DFT results

TiO2-terminated (001) face of tetragonal SrTiO3, bare to begin with, after each of 5.0 O per nm² is replaced by 2 Cl, reaction O(surface) + 2 HCl(g) → 2 Cl(surface) + H2O(g), surface unit cell of 1.21 nm² | (RPA+rSE)@PBEsol//r2SCAN+rVV10 (remark: not checked against measurements; a rebuilt layer, which a real surface needn't reach; rSE may overbind here) | mean reaction energy between zero coverage and this coverage -1.28 eV
wurtzite aluminium nitride (P63mc), Zr–C defect pair (Zr_Al–C_N), charge -1, spin 1/2, about Cs symmetry, nucleus: Al with 1 C at 1.91 Å and 3 N at 1.91 to 1.93 Å, 3.29 Å from the atom with the most spin | DD-PBE0 on HSE06 geometries | ²⁷Al quadrupolar coupling constant -9.34 MHz | net unpaired spin inside the atomic Voronoi polyhedron 0.010 electrons
adlayer of Me-amd on Al/Cu-terminated η2-CuAl(001) (axes b < c < a), 1.48 nm² cell, Me-amd: N,N'-dimethylacetamidinate | optB88-vdW//rev-vdW-DF2 (remark: not checked against measurements) | adlayer energy of formation normalized per adsorbate, 0.7 adsorbates per nm², reference gases CH4, NH3 and H2 1.91 eV | adlayer energy of formation normalized per adsorbate, 1.4 adsorbates per nm², reference gases CH4, NH3 and H2 1.93 eV | adlayer energy of formation normalized per adsorbate, 2.0 adsorbates per nm², reference gases CH4, NH3 and H2 1.98 eV | adlayer energy of formation normalized per adsorbate, 2.7 adsorbates per nm², reference gases CH4, NH3 and H2 2.00 eV | adlayer energy of formation normalized per adsorbate, 3.4 adsorbates per nm², reference gases CH4, NH3 and H2 2.29 eV
oxidative attack of H2O2 on the In–P bond of the In(OH)2(H2O)–PH2 cluster model of InP in water, 1 extra explicit H2O, 1 M etchant, multistep oxidation | PBE0-D3(BJ)/SMD//B3LYP-D4 (remark: this method missed its lab check; in ωB97M-V/SMD it lies below a neighboring minimum, so is no barrier from that side; includes the metal's uptake of water; the metal may hold too few waters) | G(TS3, 2 H transfers) − ΣG(isolated reactants) at 25 °C -293.9 kJ mol⁻¹
(010) face of orthorhombic NiSi (Pnma, b shortest), initially bare, with oxygen adsorbed at an areal density of 14.2 atoms nm⁻², reaction H2O(g) → O(surface) + H2(g), surface unit cell of 1.13 nm² | r2SCAN+rVV10 (remark: not checked against measurements; a rebuilt layer, which a real surface needn't reach; the starting surface has a lower form) | mean reaction energy between zero coverage and this coverage -1.64 eV
amorphous In-Ga mixed oxide with a molar In-to-Ga ratio of 2:1, O atom (bonded to 2 In and 1 Ga; 2.73 Å from the defect) at an O vacancy with one H 4.4 Å away (charge +1; as H on metal; the missing O was bonded to 1 In and 2 Ga; the metals nearest to the vacant site are Ga at 2.1 Å, Ga at 2.5 Å, In at 2.7 Å, In at 3.1 Å and Ga at 3.2 Å) | LAK on r2SCAN geometries (remark: such values missed their lab check; a learned potential made the glass) | electric quadrupole coupling constant C_Q of the O-17 nucleus 4.69 MHz
uncovered (111) face of CoSi2 with a terminal silicon–cobalt–silicon trilayer, surface Co atom (bonded to 7 Si, and to P of the adsorbate; 0.2 Å below the adsorbate-free surface's top heavy atom) beside intact adsorbed PCl3, adsorbed at an areal density of 0.91/nm² | r2SCAN ΔSCF on r2SCAN+rVV10 geometries (remark: its lab check passed, but had no case like this; its calibration, in a metal, may not carry over; at best metastable, as a reacted form is lower) | binding energy of the Co 2p3/2 photoemission line (zero at the Fermi level, calibrated using one measured line) 778.74 eV
clean Ru(0001), C atom (bonded to H and 2 C, and to 3 Ru of the surface; one of 2 alike) of intact adsorbed NiCp2, adsorbed at an areal density of 0.99/nm² | PBEsol ΔSCF on r2SCAN+rVV10 geometries (remark: its lab check passed, but had no case like this; partly dissociated, with a bond stretched by over 18%) | binding energy of the C 1s photoemission line (zero at the Fermi level, calibrated using one measured line) 284.74 eV
wurtzite GaN (P63mc), F on N's site next to Zn on Ga's site, charge +1, atom: N with 3 Ga at 1.91 to 1.93 Å and 1 Zn at 1.95 Å, 1.9 Å from the defect | PBEsol ΔSCF on r2SCAN geometries (remark: such values missed their lab check) | binding-energy shift of the N 1s photoemission peak from its position in the defect-free material 0.07 eV
encounter complex in the gas-phase protolytic reaction of MoO2(CH3O)Cl with CH3OH yielding MoO2(CH3O)2 and HCl, spin singlet | ωB97X-D3(BJ) | r(Mo–Cl) of the scissile bond 2.34 Å | molybdenum-chlorine bond order from Mayer analysis for the bond that the reaction breaks 0.86 | r(H–O) of the scissile bond 0.97 Å | hydrogen-oxygen bond order from Mayer analysis for the bond that the reaction breaks 0.94 | molybdenum–oxygen distance for the bond that the reaction forms 2.30 Å | Mo-O Mayer bond order (bond formed by the reaction) 0.30
amorphous In-Ga-Zn oxide (In:Ga:Zn = 1:1:2), hydroxyl's O at interstitial H (charge +1) | LAK on r2SCAN geometries (remark: such values missed their lab check; a learned potential made the glass; some sites include a lasting rearrangement of the glass) | mean magnitude of the ¹⁷O quadrupolar coupling constant C_Q over the 3 sites coordinated by 1 In and 1 Ga 6.31 MHz | site-averaged ¹⁷O quadrupolar coupling magnitude abs(C_Q) over 3 sites bonded to 1 In, 1 Ga and 1 Zn 5.53 MHz | mean magnitude of the ¹⁷O quadrupolar coupling constant C_Q over the 9 sites coordinated by 1 In and 2 Zn 5.21 MHz | mean abs(C_Q) of ¹⁷O over 3 sites coordinated by 3 Zn 5.91 MHz
reaction Ni(CO)* → Ni* + CO* on Si-terminated NiSi2(111) precovered with 15.6 Ni per nm², 1.15 nm² surface supercell | RPBE//rev-vdW-DF2 (remark: the clean surface's value is doubtful) | change in transition-state energy from the clean surface, with both energies relative to the gas 0.36 eV
amorphous-phase Ga2O3, O atom (bonded to 3 Ga at 1.82 to 1.93 Å) (the highest in coupling of 3 such), quenched sample no. 5, free of defects | r2SCAN with semicore states (remark: such values missed their lab check; a learned potential made the glass) | electric quadrupole coupling constant C_Q of the O-17 nucleus 6.20 MHz
Ir-Al compound IrAl (Pm-3m), Ir-site Sb (Sb_Ir) | r2SCAN | Bader charge on Sb -0.62 e | Sb magnetic moment 0 μB | Ω_rel 12.4 Å3 | shortest antimony-aluminum distance 2.71 Å | shortest antimony-iridium distance 3.00 Å
hydroxylated (001) surface of anatase TiO2 with 4.7 terminal OH groups per nm², surface Ti atom (bonded to 5 O and H; 1.7 Å below the adsorbate-free surface's top heavy atom) beside intact adsorbed trisilylamine, adsorbed at an areal density of 0.78/nm² | PBEsol ΔSCF on r2SCAN+rVV10 geometries (remark: its lab check passed, but had no case like this; the real surface's full reconstruction is left out; less sure for a transition metal in a compound) | ΔBE(Ti 2p3/2) vs. the substrate peak -0.07 eV
Nb4N3 (I4/mmm), dissolved Re, rich limits set by the pure elements or spontaneous vacancies, ignoring other compounds | RPBE on r2SCAN geometries (remark: not checked against measurements; this route is in doubt) | Nb-rich equilibrium activation enthalpy of interstitial diffusion, with its most stable site as the zero of energy 7.30 eV | N-rich equilibrium activation enthalpy of interstitial diffusion, with its most stable site as the zero of energy 8.68 eV
five-coordinate site of ScF3(100), ligand transfer F* + Zn(CH3)2 → CH3* + ZnF(CH3), which hands CH3 to a top Sc atom (originally bonded to 5 F), surface unit cell of 1.62 nm² | RPBE//r2SCAN+rVV10 (remark: not checked against measurements) | reactant adsorption energy before reaction (negative means binding) 0.32 eV | reaction energy ΔE = E(separated products) − E(separated reactants), lowest-energy surface structure found 2.28 eV
carborundum (P63mc), (10-10) face, wurtzite, 18.6 Å thick slab, relaxed (1×1) surface cell, cleaved across the 1.77 Å interlayer spacing, mixed Si/C termination on both faces, Si atom 0.72 Å below the topmost atom | r2SCAN | outward displacement from the ideal bulk position 0.07 Å | displacement parallel to the surface from the ideal bulk site 0.06 Å | q_Bader 2.82 e | shortest silicon-carbon distance 1.816 Å
diffusion of the pair of substitutional Cu and a vacancy on Ti sites along the Σ5 (210)[001] symmetric tilt grain boundary in rock-salt TiN | RPBE (remark: not checked against measurements; may depend on the cell's width) | migration energy barrier in the [1-20] direction 3.11 eV | migration barrier along the easiest direction, referenced to bulk -0.06 eV | migration barrier in the easiest direction minus the bulk's, plus the segregation energy -1.23 eV
rearranged a-Si3N4 + F + NH system, one impact of a neutral 15 eV Ar atom, normal incidence, impact parameter 1.77 Å to H (0.7 Å above the top) and 1.30 Å to N (at the top), slab at 0 K, depths below the host's highest atom, negative above it | r2SCAN molecular dynamics (remark: one trajectory, not a mean; a learned potential made the glass) | ΔE_pot(t = 55.3 fs) 8.02 eV | ΔE_pot(t = 76.3 fs) 7.30 eV | ΔE_pot(t = 118.3 fs) 7.18 eV | ΔE_pot(t = 137.8 fs) 7.11 eV | ΔE_pot(t = 157.3 fs) 6.66 eV | ΔE_pot(t = 196.3 fs) 5.69 eV
gas-phase protolysis Ta((CH3)3CN)(N(CH3)2)3 + N2H4 → Ta((CH3)3CN)(N(CH3)2)2(NH2NH) + HN(CH3)2 | ωB97X-D3(BJ) | Ta-N distance (new bond, first product) 2.00 Å | Mayer bond order between the newly bonded Ta and N atoms in the first product 1.18 | Hirshfeld atomic charge of tantalum in product 1 0.65 e | length of the newly formed H–N bond in the second product 1.01 Å | MBO(H–N) for the new bond in the second product 0.98
N2H4* → 2 NH2* step on Ir(111) bearing an adlayer of 7.8 CO/nm², 1.03 nm² surface supercell | rev-vdW-DF2 (remark: the layer rearranges into a higher form than its reference, and a lower one may exist; the saddle is mainly another motion than the bond's breaking) | N–N distance at the transition state (breaking bond) 2.58 Å | magnitude of the imaginary vibrational wavenumber at the saddle point, slab kept rigid 308 1/cm | net Bader charge of the adsorbate at the transition state -0.31 e | ΔZPE‡ (forward) -0.18 eV
Mo (Im-3m), cleavage through a sheet of Ti on Mo sites in the (100) plane, 2.52 Ti per nm² or 1 per 4 primitive cells of the plane, neutral cell, cut between atomic planes 1.58 Å apart | PBEsol on rescaled r2SCAN geometries (remark: not checked against measurements; may be of another magnetic state) | change in the work of rigid separation from the pure host value, per titanium atom -0.32 eV | critical stress σc for rigid cleavage, estimated at the r²SCAN peak-stress opening 42.3 GPa | relative change in cohesive strength vs. the pure crystal (estimated at the r2SCAN peak-stress separation) 0.2 %
B-Ta2O5 (C2/c), Ti on Ta's site | r2SCAN with HSE06 band edges (remark: less sure for a partly filled d or f shell; the host's gap is unsure; this method missed its lab check) | charge-state transition level (+1/-1) referenced to the VBM 0.95 eV | charge-state transition level (+1/-1) under the CBM 3.79 eV
In-Ga-Zn oxide (amorphous, 1:3:6 metal atomic ratio), Zn atom (bonded to 4 O at 1.90 to 2.01 Å), quenched sample no. 6, free of defects | LAK on r2SCAN geometries (remark: such values missed their lab check; a learned potential made the glass) | electric quadrupole interaction constant C_Q(⁶⁷Zn) 19.7 MHz
alpha-bismuth(III) telluride, Bi-site Ca (Ca_Bi) | r2SCAN+rVV10 | QTAIM charge of the Ca atom with the defect in the -1 charge state 1.45 e
clean Ti(0001), ordered monolayer of the amine C8H19N (R-NH2 → RNH2*, R = octyl), molecules packed at 5.39 per nm², 2 to a cell | BEEF-vdW on rev-vdW-DF2 geometries (remark: not checked against measurements; r2SCAN+rVV10's magnetism here may be an artefact) | work function Φ of the uncoated substrate 4.53 eV
amorphous Ga-Zn oxide (Ga:Zn = 1:1), Ga atom (neighbours O at 1.85, 1.87 and 1.91 Å; H at 1.55 Å; nearest metal Ga at 3.09 Å; 1.55 Å from the defect) at interstitial H (charge -1; as H on metal; nearest metals Ga at 1.6 Å, Ga at 2.5 Å, Zn at 2.7 Å, Ga at 2.8 Å and Zn at 3.0 Å) | r2SCAN (remark: not checked against measurements; a learned potential made the glass; usually not the lowest form at this charge; includes a lasting rearrangement of the glass; without the cell's charged background, about 0.2 eV higher per unit of positive charge; with the core hole its sign may differ) | initial-state Ga 1s binding energy relative to the average for gallium in the defect-free film -0.09 eV | ΔEB(Ga 1s, initial state) with respect to the same site in the defect-free cell -0.17 eV
W (Im-3m), Ga migration by the vacancy mechanism, path: the lowest for long-range travel, on W's site, paired with a vacancy of W | RPBE | migration energy 2.00 eV
In-Ga-Zn oxide (amorphous, 1:4:1 metal atomic ratio), Zn atom (neighbours O at 1.94, 2.01 and 2.03 Å; H at 1.62 Å; nearest metal Ga at 2.92 Å; 1.57 Å from the defect) at an O vacancy holding one H (charge +1; as H on metal; the missing O was bonded to 2 Ga and 1 Zn; nearest metals Zn at 1.6 Å, Ga at 1.7 Å, Ga at 3.1 Å, Ga at 3.1 Å and Ga at 3.3 Å) | r2SCAN ΔSCF (remark: not checked against measurements; a learned potential made the glass; without the cell's charged background, about 0.2 eV higher per unit of positive charge) | EB(Zn 2p) − ⟨EB(Zn 2p, defect-free film)⟩ 0.21 eV
rhombohedral lanthanum aluminum oxide (R-3c), Ge interstitial defect (Ge_i), at the lowest point of the migration energy curve | PBEsol (remark: rough, as the host's stress is far from linear; a rival form or path lies close; not checked against measurements) | defect relaxation volume in charge state +4 at EF = E_VBM 22.5 Å3 | relaxation volume in charge state +4 with the Fermi level at the conduction band minimum 17.8 Å3
reaction cyclo[CH2CHCHCHCHCH]* → C6H6* + H* on Mo/Si-terminated tetragonal MoSi2(110) | r2SCAN+rVV10//rev-vdW-DF2 (remark: the same calculation in rev-vdW-DF2 missed its lab check) | forward activation barrier from the adsorbed reactant 1.01 eV